HfZrPtSe6 (space group P3m1), -1% biaxial strain in the (0001) plane
functional: rVV10
atomic volume: 24.4 Å^3/atom